First-principles data

[HSE06] MoTa3W2 (space group P3m1), (11-20) face, 4.6 Å thick layer: work function = 4.75 eV
[PBEsol] AgPd8 (space group I4/mmm), (110) face, 11.7 Å thick layer: work function = 5.22 eV
[BEEF-vdW] Cu3Ge2Sr (space group C2/m), (100) face, 14.2 Å thick layer: work function = 3.79 eV
[r2SCAN+SOC] Zr2AuAg (space group P4mm), (110) surface, 4.9 Å film: work function = 4.07 eV
[HSE06] Ta5W (space group P4/mmm), (101) surface, 12.4 Å film: work function = 3.83 eV
[optB88-vdW] ordered LaIn0.5Ga0.5 (space group P4/mmm), (110) face, 8.0 Å thick layer: work function = 3.57 eV
[r2SCAN] AlGe2V8 (space group C2/m), (110) face, 7.9 Å thick layer: work function = 3.92 eV
[r2SCAN] Ba2Cd (space group I4/mmm), (110) face, 14.8 Å thick layer: work function = 2.48 eV
[LDA] NiPt3W, (010) slab, ≈14-Å-thick layer with the outermost Pt substituted by Au, indices in the ordered crystal's lattice basis: work function = 5.24 eV
[HSE06] B2CRh2Th (space group I4/mmm), (100) face, 5.8 Å thick layer: work function = 4.05 eV
[HSE12s] Al3Ge2NiY3 (space group P-62m), (10-10) face, 6.0 Å thick layer: work function = 3.39 eV
[r2SCAN+rVV10] NbNi3 (space group R-3m), (0001) face, 19.2 Å thick layer: work function = 5.01 eV
[HSE12s] PtPd5GeSi2 (space group Amm2), (010) surface, 22.3 Å film: work function = 4.64 eV
[r2SCAN+D3(BJ)] Sb3Se8V (space group R-3m), nanosheet, N = 2 layers: work function = 5.61 eV
[PBEsol] Co3Fe3Ni (space group I4mm), (110) face, 6.9 Å thick layer: work function = 4.69 eV
[WC] face-centered cubic Pt, (311) face, 9.5 Å thick layer: work function = 5.62 eV; vs experiment: Pt (Fm-3m): work function 5.3 eV (electrode metal)
[PBEsol] InLa5Se4 (space group I4/m), (110) face, 13.7 Å thick layer: work function = 2.54 eV
[HSE06] CHfN2Nb3 (space group Imm2), (010) face, 11.1 Å thick layer: work function = 3.19 eV
[SCAN+rVV10] B2 ScIr (space group Pm-3m), (110) surface, 9.0 Å film: work function = 4.44 eV
[r2SCAN] Ag3BaY2, (110) slab, ≈8-Å-thick layer with the outermost Ba substituted by Eu, indices in the ordered crystal's lattice basis: work function = 3.12 eV
[HSE06] Ni5PPt6 (space group Immm), (001) face, 5.7 Å thick layer: work function = 4.83 eV
[r2SCAN+rVV10] CrTa2 (space group I4/mmm), (001) face, 14.5 Å thick layer: work function = 4.29 eV
[PBEsol] AlCu2Se2Te (space group Cmc21), (100) face, 11.8 Å thick layer: work function = 5.41 eV
[MS0] Au2PdZn2 (space group R-3m), (0001) face, 9.5 Å thick layer (remark: doubtful): work function = 4.61 eV